DFT results

V4W5 (C2/m, No. 12) / PBEsol / elastic Debye temperature 355.3 K
HfSeTe (C2/m, No. 12), two-dimensional structure, 1 layer / MS0 / ionization energy 4.97 eV
Zr2Ta3C5 (I4/mmm, No. 139), neutral Ta vacancy (site 1 of 2), 50-atom cell / PBEsol / density of states within about 0.4 eV of the Fermi level 0.248 states/eV per atom
L12 TiCo3 (Pm-3m), Re substituting for Co, 16.7% Re / LDA / density of states within about 0.4 eV of the Fermi level 1.266 states/eV per atom / net spin moment of the cell 0.000 μB / largest spin moment on one atom 0.000 μB
HfPd8Al2(010) surface (Immm, No. 71), 10.3 Å film / MS-B86bl / work function 4.38 eV
NbIr (Pmma), Zn substituting for Ir (site 1 of 2), 1 in 12 / PET-MAD-S 1.6 (machine-learned potential) / substitution energy 1.10 eV
LaNi2Al5 (Immm, No. 71), Zn on the Ni site, 1 in 8 / r2SCAN / density of states within about 0.4 eV of the Fermi level 0.313 states/eV per atom
ordered Rb0.5Li0.5Cl (Cmcm, No. 63), Se on the Cl site (4-fold site), 1 in 24 / LDA / net spin moment of the cell 1 μB / largest spin moment on one atom 0.483 μB
SrHOCl(11-20) surface (P6_3mc, No. 186), 8.2 Å film / r2SCAN+D4 / calculated band gap 4.96 eV
Sr2MgPd3Ge4 (P-4m2) / r2SCAN+SOC / density of states within about 0.4 eV of the Fermi level 0.456 states/eV per atom
NbCu2, film, in (110) orientation,, about 10 Å thick ({100} on the underlying cubic axes), with Ag for the outermost Cu / mBEEF / density of states within about 0.2 eV of the Fermi level 0.725 states/eV per atom
TaNb2Si2 (P4/mbm, No. 127), neutral Si vacancy, 30-atom cell, from the pure elements / PBEsol / formation energy 2.23 eV